Simulation summary

With GGA-PBEsol, we obtain for VGe2 (vanadium germanide) in P6_222, no. 180 a volume of 14.2 Å³ per atom.
With PBEsol+SOC, we obtain for a thin (001)-oriented layer of intermetallic ScGaAl (about 8 Å thick (on the ordered crystal's own axes)) a work function of 3.39 eV.
With DFT-LDA, we obtain for the (100) surface of WAg in Cmme (6.3 Å film) a work function of 4.48 eV.
Calculations on the neutral Cs vacancy (VCs) (next to 6 Bi, 2 Cs and 6 Rb) in intermetallic Cs3Rb2AuBi2 in R-3m, no. 166 (32-atom cell) with MS1 yield a theoretical widest gap near the Fermi level of 0.736 eV and a theoretical gap between filled and empty levels of 0.000 eV.
Calculations on the (010) surface of SnHgS2 in P-1 (10.4 Å film) with r2SCAN meta-GGA yield a work function of 5.25 eV.
With r2SCAN+rVV10, we obtain for neutral antisite Pb on the Li sublattice (PbLi) in beta-PbLi (32-atom cell, Pb-rich) a defect formation energy of 0.71 eV.
With GGA-PBEsol, we obtain for a (010) slab of MgHgZnS3 (magnesium mercury zinc sulfide) in Imm2, no. 44 (6.0 Å film) a theoretical band gap of 1.64 eV.
Calculations on a neutral Mo-on-V antisite in VMoF6 in R-3 (32-atom cell) with GGA-PBEsol (remark: doubtful: two programs disagree under PBEsol) yield a net spin moment of the cell of 21 μB.
Calculations on the (110) surface of NbMo2 in I4/mmm (9.0 Å film) with SevenNet-l3i5 (machine-learned potential) yield a surface energy of 2.32 J/m².
Calculations on a (100) slab of intermetallic FeCu8 in I4/mmm, no. 139 (7.6 Å film) with HSE06 hybrid DFT (remark: not the ground state) yield a theoretical band gap of 0.00 eV.
With r2SCAN meta-GGA, we obtain for a (001) slab of intermetallic Ni6AuZn5 in P2/m, no. 10 (18.7 Å film) a mean distance to the nearest neighbour of 2.472 Å, a distance between the film's outermost nuclei of 16.93 Å and a shortest distance between two atoms of 2.436 Å.
With GGA-PBEsol, we obtain for neutral antisite N on the Ga sublattice (NGa) in Zr10Ga6N (zirconium gallium nitride) in P-31m, no. 162 (34-atom cell, from the pure elements) a defect formation energy of -0.22 eV.
Calculations on intermetallic Y3Ni2CuAl3 in P-62m, no. 189 with MACE-MPA-0 (machine-learned potential) yield a shear modulus (Hill average) of 41.65 GPa, a Young's modulus (Hill average) of 107.1 GPa, an elastic constant C11 of 131.4 GPa, an elastic constant C12 of 51.28 GPa, an elastic constant C13 of 69.08 GPa and an elastic constant C33 of 108.6 GPa.
With GGA-PBEsol, we obtain for Na2Te2AsPO10 in P1, no. 1 (remark: doubtful) a mean electron mass of 1.41 electron masses.
With HSE06 hybrid DFT, we obtain for a (010) slab of SnPb4S3Se2 in Imm2, no. 44 (11.9 Å film) a surface energy of 0.06 J/m².
Calculations on SnSi2Ge3 in C222_1, no. 20 with PET-OMat-S (machine-learned potential) yield a shear modulus (Hill average) of 41.59 GPa, a Young's modulus (Hill average) of 101.5 GPa, a Poisson's ratio (Hill average) of 0.221, a Vickers hardness (empirical estimate) of 6.280 GPa, a longitudinal speed of sound in a polycrystal of 5.087 km/s and a transverse speed of sound in a polycrystal of 3.046 km/s.
Calculations on Pd6Cu6In2Sn in C2/m with SOGGA yield a density of states within about 0.4 eV of the Fermi level of 0.395 states/eV per atom.
Calculations on ScHfTe4 (scandium hafnium telluride) in P2/m, no. 10 with HSE06+D3(BJ) (remark: doubtful: it includes the strain energy of another functional's geometry) yield an energy of formation of -1.03 eV per atom.
With TM, we obtain for the neutral N vacancy (VN) in K2TiWN4 (potassium titanium tungsten nitride) in I-4, no. 82 (40-atom cell, from the pure elements) (remark: doubtful: it includes the strain energy of another functional's geometry) a defect formation energy of 2.85 eV.
With GGA-PBEsol, we obtain for Pd2In3 in P-3m1 (remark: doubtful) a density of states within about 0.4 eV of the Fermi level of 0.320 states/eV per atom.
With GGA-PBEsol, we obtain for a (100) slab of Ti2Si (titanium silicide) in I4/mcm, no. 140 (6.1 Å film) a density of states within about 0.2 eV of the Fermi level of 0.997 states/eV per atom.
Calculations on a (11-20) slab of intermetallic NiAl in P3m1, no. 156 (8.2 Å film) with GGA-PBEsol yield a mean distance to the nearest neighbour of 2.359 Å, a distance between the film's outermost nuclei of 7.241 Å and a shortest distance between two atoms of 2.294 Å.
With r2SCAN meta-GGA, we obtain for a (10-10) slab of MgZn2O3 (magnesium zinc oxide) in P-3m1, no. 164 (10.4 Å film) an ionization potential of 5.30 eV.
With r2SCAN meta-GGA, we obtain for a (11-20) slab of intermetallic Be2Hf in P6/mmm, no. 191 (15.1 Å film) a surface energy of 2.73 J/m².